First-principles data

According to r²SCAN+rVV10, Sr3As4 (110) [Fdd2] on top of InGaAs2 (001) [P-4m2] [zincblende (100)] has a separation work of 0.887 J/m^2, a minimum interfacial distance of 2.70 Å and an interface dipole (ID) of -1.32 eV.

According to hybrid DFT (HSE06), Hg4InGa7O16 [Pmc21] has a bandgap calculated with spin–orbit coupling (SOC) of 2.84 eV.